First-principles data

- Fe6RuGe (space group P4/mmm): PET-OMat-S (machine-learned potential) lowest optical phonon at the zone centre (negative if imaginary) 113.9 cm⁻¹
- Hf2Zr2RuRh3 (space group P1): HSE06 (remark: doubtful: it includes the strain energy of another functional's geometry) energy relative to the Amm2 order with 40% unlike pairs 34.35 meV/atom
- Ti3C2 (space group P-3m1): r²SCAN density 4.612 g/cm³, mean distance to the nearest neighbour 2.097 Å, lattice constant a 3.088 Å, lattice constant c 7.308 Å, mean distance from the Ti site to its first shell of neighbours 2.136 Å
- PbTi3O7 (space group P2_1/m), +3% uniaxial strain parallel to [010]: r²SCAN longest distance from Ti to its first shell of neighbours 2.268 Å, mean transverse strain -1.032 %
- PbBF5 (space group Pmn2_1): r²SCAN density 6.051 g/cm³, mean distance to the nearest neighbour 1.718 Å, lattice constant a 4.896 Å, lattice constant b 8.197 Å, lattice constant c 4.280 Å, mean distance from the Pb site to its 11 nearest neighbours 2.715 Å
- Mn5B2 (space group C2/c): HSE12s calculated band gap 0.0 eV
- Zr8Fe2InGa5 (space group I4/mmm): PET-OMat-S (machine-learned potential) (remark: doubtful: it relaxed to a cell whose proportions differ from the given one's by over 8%) bulk modulus 102 GPa
- C14H10N4 (space group P-1): r2SCAN+D3(BJ) calculated band gap 2.5 eV
- KAg3HfTe4 (space group P-43m): r²SCAN lowest optical phonon at the zone centre (negative if imaginary) 32.10 cm⁻¹
- VW3 (space group Immm): MS-B86bl (remark: doubtful: it includes the strain energy of another functional's geometry) formation energy -0.1 eV/atom
- C6H8N2O2 (space group P2_1/c), +1% biaxial strain parallel to (010): HSE06+D3 calculated smallest direct gap 3.380 eV, energy relative to the unstrained cell 0.110 meV/atom, mean in-plane stress, positive in tension 0.328 GPa
- BaYMn4P4 (space group P4/mmm), at 6 gigapascals: r²SCAN (remark: doubtful) volume 16 Å³/atom
- W2VS3Se3 (space group Cm): r2SCAN+D3(BJ) density of states within about 0.2 eV of the Fermi level 0.369 states/eV per atom
- CoCu3 (space group Cmmm): PBEsol (remark: without LO-TO splitting) highest zone-center phonon 278 cm-1
- Fe2Ir4Au3 (space group C2/m): LDA density of states within about 0.2 eV of the Fermi level 1.186 states/eV per atom, spin polarisation near the Fermi level 12.48 %, largest spin moment on one atom 2.623 μB
- Cr3In (space group Pm-3n): SevenNet-0 (machine-learned potential) (remark: doubtful: the cell is unstable against strain in DFT) longitudinal speed of sound in a polycrystal 5.364 km/s, transverse speed of sound in a polycrystal 2.127 km/s, elastic Debye temperature 298.0 K